DFT results

NiCu₆Ga (I4/mmm) by DFT (r2SCAN) → number of electrons in occupied 4p states per Ga atom 2.7, occupied Ga 4p band center relative to the Fermi level -4.30 eV
RuIrO4 (I41md) by DFT (r2SCAN) → number of electrons in occupied 4d states per Ru atom 6.0, occupied Ru 4d band center relative to the Fermi level -3.26 eV, number of electrons in occupied 5d states per Ir atom 6.7, occupied Ir 5d band center relative to the Fermi level -3.72 eV, number of electrons in occupied 2p states per O atom 4.8, occupied O 2p band center relative to the Fermi level -5.25 eV
pseudobrookite cobalt dititanate by r²SCAN+U → number of electrons in occupied 3d states per Co atom 7.2, normalized first moment of the occupied Co 3d projected density of states about the VBM -2.52 eV, number of electrons in occupied 3d states per Ti atom 1.9, normalized first moment of the occupied Ti 3d projected density of states about the VBM -4.07 eV, number of electrons in occupied 2p states per O atom 5.0, normalized first moment of the occupied O 2p projected density of states about the VBM -3.37 eV
Ba₆Bi₂AsN (P2₁/c) by r²SCAN+rVV10 → number of electrons in occupied 5p states per Ba atom 6.0, normalized first moment of the occupied Ba 5p projected density of states about the VBM -13.45 eV, number of electrons in occupied 6s states per Bi atom 1.8, normalized first moment of the occupied Bi 6s projected density of states about the VBM -9.65 eV, number of electrons in occupied 6p states per Bi atom 4.8, normalized first moment of the occupied Bi 6p projected density of states about the VBM -1.15 eV
C₆H₆N₂O₄S (P2₁) by r²SCAN+rVV10 → number of electrons in occupied 2p states per C atom 2.9, normalized first moment of the occupied C 2p projected density of states about the VBM -4.11 eV, number of electrons in occupied 1s states per H atom 0.6, normalized first moment of the occupied H 1s projected density of states about the VBM -5.63 eV, number of electrons in occupied 2p states per O atom 4.6, normalized first moment of the occupied O 2p projected density of states about the VBM -2.71 eV
CsAg₂MoBr₈ (P1̄) by r²SCAN+U+rVV10 → number of electrons in occupied 4p states per Br atom 5.4, normalized first moment of the occupied Br 4p projected density of states about the VBM -2.13 eV
Ho₆CoBi₂ (P6̄2m) by r²SCAN+rVV10 → number of electrons in occupied 5d states per Ho atom 2.1, occupied Ho 5d band center relative to the Fermi level -1.69 eV, number of electrons in occupied 3d states per Co atom 7.8, occupied Co 3d band center relative to the Fermi level -1.76 eV, number of electrons in occupied 6s states per Bi atom 1.6, occupied Bi 6s band center relative to the Fermi level -11.42 eV
La3Ir2In3 (P-62m) by DFT (r2SCAN) → number of electrons in occupied 5d states per La atom 2.2, occupied La 5d band center relative to the Fermi level -2.42 eV, number of electrons in occupied 4f states per La atom 0.2, occupied La 4f band center relative to the Fermi level -1.60 eV, number of electrons in occupied 5d states per Ir atom 8.1, occupied Ir 5d band center relative to the Fermi level -2.18 eV
KCo₄(PO₄)₃ (Pnnm) by r²SCAN+U → number of electrons in occupied 3p states per K atom 6.0, normalized first moment of the occupied K 3p projected density of states about the VBM -12.02 eV, number of electrons in occupied 3d states per Co atom 7.2, normalized first moment of the occupied Co 3d projected density of states about the VBM -2.71 eV, number of electrons in occupied 3p states per P atom 1.0, normalized first moment of the occupied P 3p projected density of states about the VBM -6.03 eV
Ti₃Ir₄In (P4/mmm) by DFT (r2SCAN) → number of electrons in occupied 5p states per In atom 2.5, occupied In 5p band center relative to the Fermi level -4.27 eV
La₃RuIn (P1̄) by DFT (r2SCAN) → number of electrons in occupied 5d states per La atom 2.2, occupied La 5d band center relative to the Fermi level -1.70 eV, number of electrons in occupied 4f states per La atom 0.2, occupied La 4f band center relative to the Fermi level -1.52 eV, number of electrons in occupied 4d states per Ru atom 7.3, occupied Ru 4d band center relative to the Fermi level -2.28 eV
La2Y3Ir2 (C2/m) by DFT (r2SCAN) → number of electrons in occupied 5d states per Ir atom 8.1, occupied Ir 5d band center relative to the Fermi level -2.75 eV
AgBiTeO6 (P-31c) by DFT (r2SCAN) → number of electrons in occupied 5s states per Te atom 0.8, occupied Te 5s band center relative to the Fermi level -10.59 eV, number of electrons in occupied 5p states per Te atom 1.3, occupied Te 5p band center relative to the Fermi level -6.33 eV, number of electrons in occupied 2p states per O atom 4.9, occupied O 2p band center relative to the Fermi level -3.57 eV
W₂TeSeS₂ (P3m1) by r²SCAN+rVV10 → number of electrons in occupied 4p states per Se atom 4.2, normalized first moment of the occupied Se 4p projected density of states about the VBM -4.21 eV, number of electrons in occupied 3p states per S atom 4.3, normalized first moment of the occupied S 3p projected density of states about the VBM -4.88 eV
YAgGa₅ (P4/mmm) by DFT (r2SCAN) → number of electrons in occupied 4d states per Y atom 2.4, occupied Y 4d band center relative to the Fermi level -3.08 eV, number of electrons in occupied 4d states per Ag atom 9.6, occupied Ag 4d band center relative to the Fermi level -6.26 eV, number of electrons in occupied 4s states per Ga atom 1.2, occupied Ga 4s band center relative to the Fermi level -6.32 eV
Ca₂Pd₂Au₅In (P4/mbm) by DFT (r2SCAN) → number of electrons in occupied 4d states per Pd atom 9.5, occupied Pd 4d band center relative to the Fermi level -2.86 eV, number of electrons in occupied 5d states per Au atom 9.7, occupied Au 5d band center relative to the Fermi level -4.63 eV, number of electrons in occupied 5s states per In atom 1.4, occupied In 5s band center relative to the Fermi level -5.77 eV
Pb₂EuAl₃O₈ (Pn3̄m) by DFT (r2SCAN) → number of electrons in occupied 4f states per Eu atom 6.2, normalized first moment of the occupied Eu 4f projected density of states about the VBM -0.93 eV, number of electrons in occupied 3p states per Al atom 0.7, normalized first moment of the occupied Al 3p projected density of states about the VBM -3.48 eV, number of electrons in occupied 2p states per O atom 5.1, normalized first moment of the occupied O 2p projected density of states about the VBM -2.35 eV
Y₃Zn₄Ga₄ (Immm) by DFT (r2SCAN) → number of electrons in occupied 4p states per Ga atom 3.0, occupied Ga 4p band center relative to the Fermi level -2.54 eV
NiPd₃Zn (C2/m) by DFT (r2SCAN) → number of electrons in occupied 3d states per Ni atom 8.7, occupied Ni 3d band center relative to the Fermi level -2.17 eV, number of electrons in occupied 4d states per Pd atom 9.4, occupied Pd 4d band center relative to the Fermi level -2.82 eV, number of electrons in occupied 3d states per Zn atom 10, occupied Zn 3d band center relative to the Fermi level -7.18 eV
C₇H₈MnN₄O₃ (P1̄) by r²SCAN+rVV10 → number of electrons in occupied 3d states per Mn atom 5.2, normalized first moment of the occupied Mn 3d projected density of states about the VBM -2.29 eV, number of electrons in occupied 2p states per C atom 2.6, normalized first moment of the occupied C 2p projected density of states about the VBM -5.84 eV, number of electrons in occupied 2p states per O atom 4.8, normalized first moment of the occupied O 2p projected density of states about the VBM -5.45 eV
Sr4CaYCu4Co2O14 (C2/m) by r²SCAN+U → number of electrons in occupied 2p states per O atom 5.2, occupied O 2p band center relative to the Fermi level -2.56 eV
Y₃CoSi₂ (Pnma) by DFT (r2SCAN) → number of electrons in occupied 4d states per Y atom 2.1, occupied Y 4d band center relative to the Fermi level -1.95 eV, number of electrons in occupied 3d states per Co atom 7.9, occupied Co 3d band center relative to the Fermi level -1.80 eV, number of electrons in occupied 3p states per Si atom 3.2, occupied Si 3p band center relative to the Fermi level -2.24 eV
Ni₂As (Cmc2₁) by DFT (r2SCAN) → number of electrons in occupied 3d states per Ni atom 8.9, occupied Ni 3d band center relative to the Fermi level -2.06 eV, number of electrons in occupied 4s states per As atom 1.6, occupied As 4s band center relative to the Fermi level -12.54 eV, number of electrons in occupied 4p states per As atom 3.8, occupied As 4p band center relative to the Fermi level -5.19 eV
Bi12SiO20 (I23) by DFT (r2SCAN) → number of electrons in occupied 6s states per Bi atom 1.7, normalized first moment of the occupied Bi 6s projected density of states about the VBM -8.17 eV, number of electrons in occupied 6p states per Bi atom 1.4, normalized first moment of the occupied Bi 6p projected density of states about the VBM -3.42 eV, number of electrons in occupied 3p states per Si atom 0.9, normalized first moment of the occupied Si 3p projected density of states about the VBM -3.78 eV
Sr₄NiRuO₈ (Cmmm) by r²SCAN+U → number of electrons in occupied 3d states per Ni atom 8.0, occupied Ni 3d band center relative to the Fermi level -3.63 eV, number of electrons in occupied 4d states per Ru atom 5.6, occupied Ru 4d band center relative to the Fermi level -4.37 eV, number of electrons in occupied 2p states per O atom 5.1, occupied O 2p band center relative to the Fermi level -2.50 eV
LaMgInGe₂ (P3m1) by DFT (r2SCAN) → number of electrons in occupied 5d states per La atom 2.0, normalized first moment of the occupied La 5d projected density of states about the VBM -2.73 eV, number of electrons in occupied 4f states per La atom 0.2, normalized first moment of the occupied La 4f projected density of states about the VBM -1.52 eV, number of electrons in occupied 5s states per In atom 1.1, normalized first moment of the occupied In 5s projected density of states about the VBM -6.46 eV
Zr₂Rh₃Ir₃ (Pmmm) by DFT (r2SCAN) → number of electrons in occupied 4d states per Zr atom 3.0, occupied Zr 4d band center relative to the Fermi level -3.05 eV, number of electrons in occupied 4d states per Rh atom 8.2, occupied Rh 4d band center relative to the Fermi level -2.68 eV, number of electrons in occupied 5d states per Ir atom 7.9, occupied Ir 5d band center relative to the Fermi level -2.92 eV
Cu₂RuO₅ (C2/m) by r²SCAN+U → number of electrons in occupied 3d states per Cu atom 9.2, normalized first moment of the occupied Cu 3d projected density of states about the VBM -4.08 eV, number of electrons in occupied 4d states per Ru atom 5.5, normalized first moment of the occupied Ru 4d projected density of states about the VBM -5.77 eV, number of electrons in occupied 2p states per O atom 4.9, normalized first moment of the occupied O 2p projected density of states about the VBM -4.28 eV
ordered Hg₀.₂Cd₀.₈S (R3m) by r²SCAN+rVV10 → number of electrons in occupied 5d states per Hg atom 10, normalized first moment of the occupied Hg 5d projected density of states about the VBM -6.21 eV, number of electrons in occupied 4d states per Cd atom 10, normalized first moment of the occupied Cd 4d projected density of states about the VBM -7.82 eV, number of electrons in occupied 3p states per S atom 5.2, normalized first moment of the occupied S 3p projected density of states about the VBM -2.29 eV
ordered MnGa₀.₂₅Al₀.₇₅ (Pmmm) by DFT (r2SCAN) → number of electrons in occupied 3d states per Mn atom 5.8, occupied Mn 3d band center relative to the Fermi level -2.42 eV, number of electrons in occupied 4s states per Ga atom 1.1, occupied Ga 4s band center relative to the Fermi level -7.30 eV, number of electrons in occupied 4p states per Ga atom 2.6, occupied Ga 4p band center relative to the Fermi level -3.72 eV
Sr₂LaAl₂O₇ (I4/mmm) by DFT (r2SCAN) → number of electrons in occupied 5d states per La atom 1.1, occupied La 5d band center relative to the Fermi level -2.59 eV, number of electrons in occupied 4f states per La atom 0.2, occupied La 4f band center relative to the Fermi level -1.59 eV, number of electrons in occupied 3p states per Al atom 0.6, occupied Al 3p band center relative to the Fermi level -3.60 eV
PdAlCrO6 (P42nm) by DFT (r2SCAN) → number of electrons in occupied 2p states per O atom 4.9, normalized first moment of the occupied O 2p projected density of states about the VBM -3.42 eV